Simulation summary

Al substituting for Ge (4-fold site) in Ca2Pd4SnGe3 (C222) (1 in 9) was studied in r2SCAN+SOC, where its near-Fermi-level density of states (DOS, window half-width ≈ 0.4 eV) equals 0.437 states/eV per atom.
The (100) surface of Sc3SnO (P4/mbm) (9.2 Å film) was studied in optB88-vdW, where its near-Fermi-level density of states (DOS, window half-width ≈ 0.2 eV) equals 1.239 states/eV per atom.
Within GAM, a (100) slab of Pd7Au5 (C2/m) (film thickness 6.4 Å) (remark: doubtful: it includes the strain energy of another functional's geometry) is found to have a surface energy σ of 0.91 J/m2.
Within DFT-HSE06, a (11-20) slab of Ce2N2Se (P-3m1) (film thickness 5.8 Å) is found to have a calculated minimum direct band gap of 2.130 eV.
Within DFT-r2SCAN, Au3Cu2 (Fmmm) (remark: doubtful: the k-mesh, or the interpolation on it, may be too coarse) is found to have a unit cell dimension a of 4.059 Å, a unit-cell parameter b of 4.062 Å and a lattice parameter c of 18.39 Å.
Within DFT-PBEsol, a Se-on-S substitution (Se_S) (site 3 of 5) in MgPb2Sn2S5 (R3m) (site fraction 1/15) is found to have an energy of substitution of 0.17 eV.
Within HISS, a (001) slab of Ba4PdAu (C2/c) (film thickness 9.5 Å) is found to have a near-Fermi-level density of states (DOS, window half-width ≈ 0.2 eV) of 0.803 states/eV per atom.
Within vdW-DF-C09, an Al-on-Ir substitution (Al_Ir) in CuNiIrS4 (Imma) (site fraction 1/4) (remark: doubtful: it includes the strain energy of another functional's geometry) is found to have an energy of substitution of -1.95 eV.
Within DFT-r2SCAN, Sc substituting for Y in BaY2S3 (P-3m1) (1 in 8) is found to have a unit cell dimension a of 4.013 Å, a lattice parameter c of 10.28 Å, an average nearest-neighbor distance at the 6-coordinate dopant site of 2.709 Å and a change in average atomic volume of -1.293 %.
Within DFT-HSE06, the (11-20) surface of BeZnTe2 (P3m1) (10.3 Å film) is found to have a calculated minimum direct band gap of 3.116 eV.
Within optPBE-vdW, Sb substituting for Sn in HfSnS4 (C2/m) (1 in 6) (remark: doubtful: it includes the strain energy of another functional's geometry) is found to have an energy of substitution of 0.54 eV.
Within DFT-PBEsol, a (10-11) slab of Ta6NbCo6 (R-3m) (film thickness 8.4 Å) is found to have a near-Fermi-level density of states (DOS, window half-width ≈ 0.2 eV) of 1.300 states/eV per atom.
Within DFT-PBEsol, a (11-20) slab of germanium monosulfide (R3m) (film thickness 5.6 Å) is found to have a surface energy σ of 0.42 J/m2.
A (11-20) slab of La4AuAg2Ga (R-3m) (film thickness 7.9 Å) was studied in DFT-HSE06, where its WF equals 3.09 eV.
A (11-20) slab of LiHoSe2 (R-3m) (film thickness 4.0 Å) was studied in DFT-HSE06, where its magnetic moment per atom equals 1.00 μB per atom.
An I-on-Se substitution (I_Se) (next to 2 Mn) in CsGdMnSe3 (Cmcm) (site fraction 1/18) was studied in DFT-PBEsol (remark: not the ground state), where its net spin magnetic moment per cell equals 71 Bohr magnetons and its largest atomic spin magnetic moment equals 6.997 Bohr magnetons.
La2AlSi (Amm2) was studied in PBEsol+SOC, where its calculated band gap equals 0.00 eV.
Within DFT-r2SCAN, the (110) surface of HfPdCuIn (F-43m) (9.1 Å film) is found to have a surface energy σ of 1.61 J/m2.
Within PET-OMat-S (machine-learned potential), MgZnPt6 (Fm-3m) is found to have a mean atomic volume of 15.3 Å3/atom.
Within HSEsol, a (10-10) slab of Sc4Ni2ZnGa (R-3m) (film thickness 5.3 Å) is found to have a calculated band gap of 0.00 eV.
Ag substituting for Ir in IrAl6Si2 (P31m) (1 in 6) was studied in DFT (LDA) (remark: doubtful: it includes the strain energy of another functional's geometry), where its energy of substitution equals 2.90 eV.
ZrNi8Zn3 (P3m1) was studied in r2SCAN+rVV10, where its near-Fermi-level density of states (DOS, window half-width ≈ 0.4 eV) equals 0.943 states/eV per atom.
Within DFT-r2SCAN, a neutral S monovacancy (V_S) (site 1 of 5) in Pb3Zn2S5 (Cm) (30-atom supercell) is found to have an average nearest-neighbor outward relaxation at the defect site of 0.841 Å and a maximum host-atom displacement Δr_max of 0.863 Å.
A (110) slab of MgZnTe2 (film thickness ~11 Å) was studied in DFT-HSE06, where its electron affinity equals 3.17 eV.
A Ca-on-Ba substitution (Ca_Ba) (site 2 of 2) in 6H-barium ruthenate (site fraction 1/6) was studied in DFT-PBEsol, where its energy of substitution equals 0.68 eV.
A (010) slab of LiFePb2O6 (around 8 Å in thickness, indices relative to the ordered structure's axes, outermost Pb exchanged for Zr) was studied in BEEF-vdW, where its largest atomic spin magnetic moment equals 2.845 Bohr magnetons.
SnGe4S2Se3 (R3m) was studied in DFT-PBEsol, where its unit cell dimension a equals 3.907 Å, its lattice parameter c equals 49.33 Å, its mass density equals 5.425 g/cm^3, its mean nearest-neighbour (NN) spacing equals 2.662 Å and its minimum nearest-neighbour distance equals 2.587 Å.
The (010) surface of HgSbTeI (Cm) (4.2 Å film) was studied in DFT (LDA) (remark: doubtful: it includes the strain energy of another functional's geometry), where its surface energy σ equals 0.29 J/m2.
AgCu (P4/mmm) was studied in mBEEF (remark: doubtful: it includes the strain energy of another functional's geometry), where its formation energy equals 0.04 eV per atom.
A Zn-on-Pd substitution (Zn_Pd) in PdCu5 (Cmmm) (16.7% Zn doping) was studied in DFT-HSE06, where its near-Fermi-level density of states (DOS, window half-width ≈ 0.4 eV) equals 0.228 states/eV per atom.
Within r2SCAN+D3(BJ), TiVSnS6 (R3) is found to have a unit cell dimension a of 6.077 Å, a lattice parameter c of 16.97 Å, a mass density of 3.763 g/cm^3, a mean nearest-neighbour (NN) spacing of 2.344 Å and a mean interlayer distance of 5.655 Å.
Within TASK, a nanosheet of InTaOBr4 (C2) (N = 2 layers) is found to have an electron affinity of 4.78 eV.